Relaxed structures from a DFT study of H2O adsorbed on Si-terminated PtSi(011) (axes b < a < c) precovered with 15.8 Si per nm²

They can include metastable forms and reference structures, such as a clean host or a free molecule. Learned potentials proposed many of the starting structures, and made any amorphous part.

A slab (H2OPt48Si73), relaxed in rev-vdW-DF2 with the first 48 atoms held:
124
Lattice="13.2958 0 0 -5.9615 11.8844 0 0 0 27.5" pbc="T T F"
Si 6.135 1.099 6
Si 12.101 1.52 6
Si 1.321 4.07 6
Si 7.286 4.491 6
Si -3.494 7.041 6
Si 2.472 7.462 6
Si 4.988 10.012 6
Si -2.342 10.433 6
Pt 3.877 0.831 6.859
Pt 8.06 2.352 6.859
Pt -0.938 3.802 6.859
Pt 3.245 5.323 6.859
Pt 7.544 6.773 6.859
Pt -1.569 8.294 6.859
Pt 2.729 9.744 6.859
Pt 6.912 11.265 6.859
Pt 10.164 0.376 7.21
Pt 1.167 1.826 7.21
Pt 5.35 3.347 7.21
Pt 9.648 4.797 7.21
Pt 0.535 6.318 7.21
Pt 4.834 7.768 7.21
Pt -4.279 9.289 7.21
Pt 0.019 10.739 7.21
Si 7.906 0.108 8.069
Si 10.422 2.658 8.069
Si 3.091 3.079 8.069
Si 5.607 5.629 8.069
Si -1.723 6.051 8.069
Si 0.793 8.601 8.069
Si 6.758 9.022 8.069
Si -4.021 11.572 8.069
Si 4.608 0.151 9.099
Si 7.124 2.701 9.099
Si -0.206 3.122 9.099
Si 2.31 5.672 9.099
Si 8.275 6.093 9.099
Si -2.505 8.643 9.099
Si 3.461 9.065 9.099
Si 5.977 11.615 9.099
Pt 0.567 0.984 9.958
Pt 4.866 2.433 9.958
Pt 9.049 3.955 9.958
Pt 0.051 5.405 9.958
Pt 4.234 6.926 9.958
Pt 8.533 8.376 9.958
Pt -0.58 9.897 9.958
Pt 3.719 11.347 9.958
Pt 6.952 0.451 10.276
Pt 11.156 1.957 10.28
Pt 2.111 3.392 10.282
Pt 6.351 4.928 10.301
Pt -2.696 6.367 10.29
Pt 1.512 7.902 10.322
Pt -3.316 10.869 10.302
Pt 5.83 9.365 10.374
Si 2.902 1.282 11.115
Si 8.894 1.698 11.115
Si -1.914 4.25 11.116
Si 4.077 4.642 11.054
Si -0.755 7.638 11.115
Si 1.766 10.206 11.112
Si 6.582 7.211 11.155
Si 7.732 10.633 11.257
Si -0.372 1.26 12.219
Si 0.74 4.68 12.213
Si 3.293 7.177 12.213
Si 9.263 7.606 12.197
Si -1.556 10.236 12.188
Si 4.434 10.537 12.206
Si 5.607 1.804 12.272
Si 8.05 4.274 12.269
Pt 10.629 0.919 12.962
Pt -3.885 9.859 13.032
Pt 0.431 11.506 13.014
Pt 1.545 2.57 13.074
Pt 10.07 5.516 13.127
Pt 0.988 6.912 13.1
Pt 5.226 8.426 13.169
Pt 3.588 0.475 13.276
Pt -1.178 3.444 13.299
Pt 3.153 4.935 13.259
Pt -1.681 8.022 13.318
Pt 2.494 9.347 13.271
Pt 8.051 2.008 13.359
Pt 7.331 6.424 13.373
Pt 6.761 10.978 13.643
Pt 5.989 3.798 13.767
Si 3.811 2.755 14.191
Si 9.902 3.271 14.239
Si -0.96 5.782 14.184
Si 4.994 6.112 14.222
Si 7.586 8.733 14.236
Si 0.213 9.317 14.155
Si 2.721 11.65 14.169
Si 1.32 0.475 14.392
Si 5.568 0.026 15.293
Si 11.208 0.278 15.384
Si 4.382 8.436 15.534
Si -3.409 9.465 15.512
Si 1.028 2.758 15.606
Si 1.126 6.486 15.596
Si 11.976 2.487 15.694
Si 10.164 5.531 15.692
Si 2.71 4.792 15.79
Si 8.067 6.59 15.802
Si -2.718 11.662 15.778
Si 6.06 2.433 15.868
Si -1.472 8.279 15.918
Si 2.045 8.703 15.851
Si 8.357 1.906 16.009
Si 6.114 10.011 16.019
Si 6.385 4.977 16.053
Si 3.159 11.588 16.494
Si 3.747 2.754 16.609
Si 4.482 6.302 16.629
Si 0.152 9.933 16.6
Si -0.998 6.105 16.749
Si 10.056 3.423 16.771
Si 8.022 8.747 16.772
Si 2.039 1.225 17.234
H 2.993 9.598 18.562
O 2.737 8.669 18.729
H 3.578 8.204 18.887

A slab (H2OPt48Si73), relaxed in rev-vdW-DF2 with the first 48 atoms held:
124
Lattice="13.2958 0 0 -5.9615 11.8844 0 0 0 27.5" pbc="T T F"
Si 6.135 1.099 6
Si 12.101 1.52 6
Si 1.321 4.07 6
Si 7.286 4.491 6
Si -3.494 7.041 6
Si 2.472 7.462 6
Si 4.988 10.012 6
Si -2.342 10.433 6
Pt 3.877 0.831 6.859
Pt 8.06 2.352 6.859
Pt -0.938 3.802 6.859
Pt 3.245 5.323 6.859
Pt 7.544 6.773 6.859
Pt -1.569 8.294 6.859
Pt 2.729 9.744 6.859
Pt 6.912 11.265 6.859
Pt 10.164 0.376 7.21
Pt 1.167 1.826 7.21
Pt 5.35 3.347 7.21
Pt 9.648 4.797 7.21
Pt 0.535 6.318 7.21
Pt 4.834 7.768 7.21
Pt -4.279 9.289 7.21
Pt 0.019 10.739 7.21
Si 7.906 0.108 8.069
Si 10.422 2.658 8.069
Si 3.091 3.079 8.069
Si 5.607 5.629 8.069
Si -1.723 6.051 8.069
Si 0.793 8.601 8.069
Si 6.758 9.022 8.069
Si -4.021 11.572 8.069
Si 4.608 0.151 9.099
Si 7.124 2.701 9.099
Si -0.206 3.122 9.099
Si 2.31 5.672 9.099
Si 8.275 6.093 9.099
Si -2.505 8.643 9.099
Si 3.461 9.065 9.099
Si 5.977 11.615 9.099
Pt 0.567 0.984 9.958
Pt 4.866 2.433 9.958
Pt 9.049 3.955 9.958
Pt 0.051 5.405 9.958
Pt 4.234 6.926 9.958
Pt 8.533 8.376 9.958
Pt -0.58 9.897 9.958
Pt 3.719 11.347 9.958
Pt 6.954 0.451 10.3
Pt 11.162 1.958 10.278
Pt 2.12 3.411 10.3
Pt 6.34 4.913 10.326
Pt -2.672 6.382 10.316
Pt 1.511 7.906 10.301
Pt -3.31 10.865 10.275
Pt 5.825 9.36 10.391
Si 2.893 1.284 11.054
Si 8.899 1.704 11.133
Si -1.904 4.248 11.122
Si 4.082 4.664 11.113
Si 1.758 10.204 11.101
Si 6.583 7.21 11.168
Si -0.752 7.654 11.182
Si 7.731 10.629 11.251
Si -0.36 1.241 12.244
Si 5.581 1.726 12.21
Si 0.73 4.624 12.199
Si 3.312 7.192 12.235
Si 9.28 7.598 12.192
Si -1.518 10.219 12.202
Si 4.423 10.514 12.214
Si 8.119 4.306 12.252
Pt 10.607 0.906 12.934
Pt 0.947 6.863 12.985
Pt -3.888 9.857 12.962
Pt 1.561 2.56 13.115
Pt 10.107 5.533 13.141
Pt 0.449 11.522 13.076
Pt 3.591 0.451 13.171
Pt 5.885 3.93 13.23
Pt 2.446 9.327 13.242
Pt -1.182 3.398 13.31
Pt 3.136 4.976 13.319
Pt 5.207 8.443 13.261
Pt 8.005 2.063 13.367
Pt 7.351 6.479 13.4
Pt -1.664 8.074 13.453
Pt 6.777 10.985 13.654
Si 3.849 2.729 14.077
Si 2.721 11.663 14.144
Si 9.9 3.272 14.239
Si -0.927 5.751 14.177
Si 7.627 8.756 14.232
Si 5.06 6.106 14.286
Si 0.207 9.392 14.291
Si 1.413 0.414 14.391
Si 11.232 0.282 15.362
Si 1.292 6.36 15.435
Si -3.207 9.367 15.423
Si 6.319 3.039 15.563
Si -2.436 11.558 15.607
Si -0.045 11.747 15.561
Si -1.218 2.469 15.692
Si 1.168 2.636 15.7
Si 10.222 5.519 15.703
Si 4.514 8.414 15.685
Si 2.163 8.571 15.703
Si 8.139 6.614 15.776
Si 2.791 4.632 15.851
Si 8.319 1.881 15.975
Si -1.347 8.116 16.064
Si 6.227 10.037 16.052
Si 4.083 2.645 16.432
Si 3.144 11.564 16.473
Si 6.553 5.153 16.569
Si 10.107 3.375 16.741
Si -0.833 5.874 16.681
Si 4.507 6.241 16.684
Si 8.194 8.781 16.723
Si 0.356 9.678 16.756
Si 2.387 1.082 17.154
H 8.241 4.239 18.202
O 7.334 4.623 18.391
H 6.814 3.911 18.819

A slab (H2OPt48Si73), relaxed in rev-vdW-DF2 with the first 48 atoms held:
124
Lattice="13.2958 0 0 -5.9615 11.8844 0 0 0 27.5" pbc="T T F"
Si 6.135 1.099 6
Si 12.101 1.52 6
Si 1.321 4.07 6
Si 7.286 4.491 6
Si -3.494 7.041 6
Si 2.472 7.462 6
Si 4.988 10.012 6
Si -2.342 10.433 6
Pt 3.877 0.831 6.859
Pt 8.06 2.352 6.859
Pt -0.938 3.802 6.859
Pt 3.245 5.323 6.859
Pt 7.544 6.773 6.859
Pt -1.569 8.294 6.859
Pt 2.729 9.744 6.859
Pt 6.912 11.265 6.859
Pt 10.164 0.376 7.21
Pt 1.167 1.826 7.21
Pt 5.35 3.347 7.21
Pt 9.648 4.797 7.21
Pt 0.535 6.318 7.21
Pt 4.834 7.768 7.21
Pt -4.279 9.289 7.21
Pt 0.019 10.739 7.21
Si 7.906 0.108 8.069
Si 10.422 2.658 8.069
Si 3.091 3.079 8.069
Si 5.607 5.629 8.069
Si -1.723 6.051 8.069
Si 0.793 8.601 8.069
Si 6.758 9.022 8.069
Si -4.021 11.572 8.069
Si 4.608 0.151 9.099
Si 7.124 2.701 9.099
Si -0.206 3.122 9.099
Si 2.31 5.672 9.099
Si 8.275 6.093 9.099
Si -2.505 8.643 9.099
Si 3.461 9.065 9.099
Si 5.977 11.615 9.099
Pt 0.567 0.984 9.958
Pt 4.866 2.433 9.958
Pt 9.049 3.955 9.958
Pt 0.051 5.405 9.958
Pt 4.234 6.926 9.958
Pt 8.533 8.376 9.958
Pt -0.58 9.897 9.958
Pt 3.719 11.347 9.958
Pt 6.952 0.451 10.28
Pt 11.158 1.959 10.277
Pt 2.111 3.392 10.283
Pt 6.351 4.929 10.302
Pt -2.694 6.37 10.293
Pt 1.511 7.902 10.315
Pt -3.315 10.868 10.298
Pt 5.827 9.362 10.377
Si 2.903 1.281 11.108
Si 8.896 1.698 11.116
Si -1.915 4.25 11.117
Si 4.077 4.642 11.055
Si -0.756 7.642 11.124
Si 1.767 10.205 11.108
Si 6.581 7.212 11.156
Si 7.732 10.63 11.252
Si -0.369 1.254 12.219
Si 0.741 4.668 12.206
Si 3.301 7.175 12.219
Si 9.257 7.606 12.203
Si -1.557 10.239 12.185
Si 4.44 10.529 12.209
Si 5.609 1.804 12.273
Si 8.054 4.275 12.27
Pt 10.627 0.914 12.951
Pt -3.89 9.861 13.026
Pt 0.429 11.51 13.022
Pt 1.548 2.565 13.075
Pt 10.075 5.519 13.127
Pt 0.979 6.902 13.068
Pt 5.224 8.433 13.202
Pt 3.585 0.475 13.266
Pt -1.175 3.434 13.296
Pt 3.155 4.931 13.261
Pt -1.682 8.034 13.333
Pt 2.485 9.341 13.266
Pt 8.057 2.015 13.362
Pt 7.329 6.423 13.37
Pt 6.763 10.983 13.635
Pt 5.99 3.797 13.767
Si 3.815 2.751 14.192
Si 9.91 3.273 14.242
Si -0.959 5.778 14.175
Si 4.993 6.108 14.231
Si 7.566 8.744 14.233
Si 0.207 9.331 14.17
Si 2.725 11.648 14.153
Si 1.323 0.468 14.39
Si 5.598 0.013 15.316
Si 11.237 0.245 15.379
Si -3.381 9.453 15.492
Si 1.03 2.752 15.605
Si 1.134 6.473 15.564
Si 4.416 8.432 15.575
Si 11.978 2.466 15.69
Si 10.172 5.527 15.694
Si 2.711 4.78 15.793
Si 8.066 6.572 15.795
Si 2.064 8.69 15.794
Si -2.693 11.652 15.762
Si 6.067 2.435 15.87
Si -1.445 8.28 15.941
Si 8.367 1.923 16.002
Si 6.378 4.969 16.067
Si 6.101 10.016 16.167
Si 3.15 11.604 16.472
Si 3.747 2.738 16.609
Si 4.479 6.293 16.642
Si 0.201 9.921 16.631
Si -0.981 6.093 16.739
Si 8.048 8.733 16.74
Si 10.073 3.42 16.778
Si 2.037 1.197 17.216
H 4.318 10.397 18.422
O 5.125 9.884 18.655
H 5.649 10.485 19.215

A slab (H2OPt48Si73), relaxed in rev-vdW-DF2 with the first 48 atoms held:
124
Lattice="13.2958 0 0 -5.9615 11.8844 0 0 0 27.5" pbc="T T F"
Si 6.135 1.099 6
Si 12.101 1.52 6
Si 1.321 4.07 6
Si 7.286 4.491 6
Si -3.494 7.041 6
Si 2.472 7.462 6
Si 4.988 10.012 6
Si -2.342 10.433 6
Pt 3.877 0.831 6.859
Pt 8.06 2.352 6.859
Pt -0.938 3.802 6.859
Pt 3.245 5.323 6.859
Pt 7.544 6.773 6.859
Pt -1.569 8.294 6.859
Pt 2.729 9.744 6.859
Pt 6.912 11.265 6.859
Pt 10.164 0.376 7.21
Pt 1.167 1.826 7.21
Pt 5.35 3.347 7.21
Pt 9.648 4.797 7.21
Pt 0.535 6.318 7.21
Pt 4.834 7.768 7.21
Pt -4.279 9.289 7.21
Pt 0.019 10.739 7.21
Si 7.906 0.108 8.069
Si 10.422 2.658 8.069
Si 3.091 3.079 8.069
Si 5.607 5.629 8.069
Si -1.723 6.051 8.069
Si 0.793 8.601 8.069
Si 6.758 9.022 8.069
Si -4.021 11.572 8.069
Si 4.608 0.151 9.099
Si 7.124 2.701 9.099
Si -0.206 3.122 9.099
Si 2.31 5.672 9.099
Si 8.275 6.093 9.099
Si -2.505 8.643 9.099
Si 3.461 9.065 9.099
Si 5.977 11.615 9.099
Pt 0.567 0.984 9.958
Pt 4.866 2.433 9.958
Pt 9.049 3.955 9.958
Pt 0.051 5.405 9.958
Pt 4.234 6.926 9.958
Pt 8.533 8.376 9.958
Pt -0.58 9.897 9.958
Pt 3.719 11.347 9.958
Pt 6.954 0.44 10.274
Pt 11.147 1.961 10.337
Pt 2.104 3.391 10.276
Pt 6.343 4.925 10.309
Pt -2.698 6.366 10.285
Pt 1.516 7.915 10.336
Pt 5.808 9.345 10.286
Pt -3.295 10.864 10.309
Si 2.897 1.29 11.137
Si 8.884 1.693 11.121
Si -1.912 4.26 11.134
Si 4.063 4.647 11.064
Si 6.593 7.203 11.148
Si -0.752 7.641 11.1
Si 7.737 10.611 11.096
Si 1.771 10.208 11.192
Si -0.398 1.288 12.214
Si 0.74 4.7 12.233
Si 3.244 7.21 12.181
Si 9.281 7.637 12.207
Si -1.537 10.26 12.191
Si 4.387 10.602 12.226
Si 5.577 1.822 12.273
Si 8.036 4.294 12.255
Pt 5.233 8.392 12.983
Pt 0.408 11.524 13.029
Pt 10.638 0.95 13.141
Pt 1.52 2.603 13.111
Pt 10.059 5.53 13.122
Pt 0.996 6.947 13.129
Pt -3.821 9.907 13.095
Pt 3.572 0.517 13.329
Pt 8.002 2.026 13.339
Pt -1.188 3.479 13.343
Pt 3.132 4.986 13.272
Pt -1.674 8.029 13.295
Pt 6.73 10.87 13.296
Pt 7.346 6.442 13.4
Pt 2.546 9.38 13.441
Pt 5.933 3.854 13.677
Si 1.252 0.295 14.191
Si 3.751 2.804 14.177
Si 9.848 3.296 14.218
Si -0.971 5.807 14.187
Si 4.962 6.221 14.178
Si 7.602 8.756 14.17
Si 0.201 9.344 14.191
Si 2.669 11.712 14.288
Si 5.487 0.159 15.281
Si 4.232 8.589 15.352
Si 10.922 0.353 15.638
Si 0.913 2.171 15.6
Si 1.041 6.52 15.636
Si -3.55 9.669 15.623
Si 11.882 2.499 15.692
Si 10.133 5.632 15.673
Si 6.01 10.12 15.677
Si 2.885 5.094 15.827
Si 5.995 2.603 15.853
Si 6.4 5.144 15.924
Si 8.066 6.768 15.852
Si -1.603 8.414 15.853
Si -2.789 11.854 15.886
Si 8.262 2.034 16.036
Si 1.923 8.761 16
Si 3.718 2.981 16.547
Si 4.575 6.575 16.612
Si 0 10.06 16.609
Si 2.873 11.713 16.664
Si 9.991 3.525 16.752
Si -1.102 6.293 16.783
Si 7.811 8.948 16.791
Si 2.239 1.456 17.489
H 0.757 5.189 18.571
O 1.682 4.957 18.783
H 1.64 4.036 19.096

A slab (H2OPt48Si73), relaxed in rev-vdW-DF2 with the first 48 atoms held:
124
Lattice="13.2958 0 0 -5.9615 11.8844 0 0 0 27.5" pbc="T T F"
Si 6.135 1.099 6
Si 12.101 1.52 6
Si 1.321 4.07 6
Si 7.286 4.491 6
Si -3.494 7.041 6
Si 2.472 7.462 6
Si 4.988 10.012 6
Si -2.342 10.433 6
Pt 3.877 0.831 6.859
Pt 8.06 2.352 6.859
Pt -0.938 3.802 6.859
Pt 3.245 5.323 6.859
Pt 7.544 6.773 6.859
Pt -1.569 8.294 6.859
Pt 2.729 9.744 6.859
Pt 6.912 11.265 6.859
Pt 10.164 0.376 7.21
Pt 1.167 1.826 7.21
Pt 5.35 3.347 7.21
Pt 9.648 4.797 7.21
Pt 0.535 6.318 7.21
Pt 4.834 7.768 7.21
Pt -4.279 9.289 7.21
Pt 0.019 10.739 7.21
Si 7.906 0.108 8.069
Si 10.422 2.658 8.069
Si 3.091 3.079 8.069
Si 5.607 5.629 8.069
Si -1.723 6.051 8.069
Si 0.793 8.601 8.069
Si 6.758 9.022 8.069
Si -4.021 11.572 8.069
Si 4.608 0.151 9.099
Si 7.124 2.701 9.099
Si -0.206 3.122 9.099
Si 2.31 5.672 9.099
Si 8.275 6.093 9.099
Si -2.505 8.643 9.099
Si 3.461 9.065 9.099
Si 5.977 11.615 9.099
Pt 0.567 0.984 9.958
Pt 4.866 2.433 9.958
Pt 9.049 3.955 9.958
Pt 0.051 5.405 9.958
Pt 4.234 6.926 9.958
Pt 8.533 8.376 9.958
Pt -0.58 9.897 9.958
Pt 3.719 11.347 9.958
Pt 6.952 0.452 10.281
Pt 11.157 1.962 10.274
Pt 2.111 3.391 10.282
Pt 6.352 4.928 10.303
Pt -2.695 6.371 10.292
Pt 1.51 7.902 10.314
Pt -3.312 10.867 10.3
Pt 5.824 9.355 10.374
Si 2.904 1.281 11.111
Si 8.896 1.698 11.119
Si -1.917 4.252 11.118
Si 4.077 4.642 11.054
Si -0.757 7.641 11.121
Si 1.765 10.206 11.103
Si 6.581 7.211 11.156
Si 7.734 10.624 11.235
Si -0.367 1.264 12.212
Si 0.741 4.668 12.205
Si 3.306 7.176 12.222
Si 9.25 7.609 12.212
Si -1.559 10.239 12.186
Si 4.446 10.527 12.208
Si 5.612 1.803 12.275
Si 8.055 4.272 12.273
Pt 10.623 0.915 12.941
Pt -3.891 9.863 13.035
Pt 0.43 11.509 13.025
Pt 1.552 2.566 13.073
Pt 10.074 5.518 13.128
Pt 0.979 6.9 13.067
Pt 5.226 8.443 13.229
Pt 3.586 0.474 13.269
Pt -1.174 3.43 13.295
Pt 3.157 4.932 13.26
Pt -1.683 8.032 13.328
Pt 2.483 9.339 13.256
Pt 8.065 2.013 13.373
Pt 7.326 6.421 13.369
Pt 6.769 11.001 13.589
Pt 5.994 3.79 13.778
Si 2.731 11.64 14.144
Si 3.815 2.752 14.195
Si 9.916 3.272 14.248
Si -0.96 5.778 14.173
Si 4.998 6.103 14.232
Si 7.54 8.763 14.234
Si 0.206 9.327 14.166
Si 1.319 0.465 14.384
Si 5.596 0.011 15.317
Si 11.284 0.201 15.369
Si -3.384 9.461 15.497
Si 1.023 2.756 15.598
Si 1.13 6.471 15.562
Si 4.418 8.441 15.581
Si 11.976 2.443 15.687
Si 10.176 5.518 15.7
Si 2.708 4.78 15.793
Si 8.065 6.553 15.788
Si 2.061 8.684 15.788
Si -2.696 11.657 15.765
Si 6.062 2.425 15.879
Si -1.449 8.283 15.937
Si 8.369 1.931 16.005
Si 6.372 4.96 16.076
Si 6.039 10.02 16.369
Si 3.163 11.613 16.456
Si 3.739 2.739 16.614
Si 4.475 6.292 16.64
Si 0.202 9.919 16.63
Si -0.982 6.1 16.742
Si 8.032 8.722 16.703
Si 10.084 3.411 16.786
Si 2.025 1.2 17.21
H 4.359 10.505 18.302
O 5.211 10.023 18.492
H 5.739 10.63 19.046
